DFT results

r2SCAN meta-GGA predicts that a neutral v_Si center in Hf2AlSi2 (Immm) (pure-element reservoirs, 30-atom supercell) has an energy of formation of 1.4 eV. GGA-PBEsol predicts that a neutral v_Pt center (site 2 of 3) in Sr2Pt4GaAl3 (P-4m2) (periodic cell with 30 atoms) has a density of states within about 0.4 eV of the Fermi energy of 0.469 states/eV per atom. r2SCAN+SOC predicts that CuAu11Si2 (Cm) (long dopant–dopant distance) (remark: doubtful: it includes the strain energy of another functional's geometry) has an E_int of the pair (< 0 for attraction) of 0.076 eV. v2-sregTM predicts that an Ir_Rh center in ScHfRhCo (F-43m) (substituted fraction x = 1/8) has a density of states within about 0.4 eV of the Fermi energy of 0.508 states/eV per atom, a spin polarization around the Fermi energy of 32.90 %, a total spin moment ms of the cell of 8.35 Bohr magnetons and a maximum site-projected spin moment of 1.233 Bohr magnetons. HSE06 hybrid DFT gives a (110)-oriented slab of TiRu2Ni3Al4 (approximately 8 Å thick, with Si on the outermost Al sites) a computed bandgap of 0.0 eV. GGA-PBEsol gives a (100)-oriented surface of ordered In0.8Ga0.2P (I-4m2) (slab thickness = 4.1 Å) an EA of 4.0 eV. r2SCAN+rVV10 predicts that a Fe_Ni center in BaNiGa2 (Cmcm) (substituted fraction x = 1/8) has a density of states within about 0.4 eV of the Fermi energy of 0.557 states/eV per atom, a spin polarization around the Fermi energy of -2.94 % and a maximum site-projected spin moment of 2.704 Bohr magnetons. GW (G₀W₀@r2SCAN) predicts that a neutral Cd-on-Zn antisite in Mg4CdZnO6 (C2/m) (48-atom cell) has a computed maximum gap around the Fermi energy of 4.548 eV and a computed energy gap between occupied and unoccupied states of 4.548 eV. SCAN gives GaAl3SbPAs2 (Amm2) (remark: doubtful: the cell isn't fully relaxed) a computed bandgap of 0.9 eV. r2SCAN meta-GGA gives a neutral Ni vacancy (site 1 of 2) in FeRhNi6 (P-6m2) (24-atom cell, from the pure elements) an energy of formation of 1.5 eV. r2SCAN meta-GGA gives a Ga_Al center (next to 12 Al) in Cu2Al5 (R-3m) (substituted fraction x = 1/35) a density of states within about 0.4 eV of the Fermi energy of 0.327 states/eV per atom. HLE17 gives Ti4Nb2Mo (P-1) a density of states within about 0.2 eV of the Fermi energy of 1.476 states/eV per atom.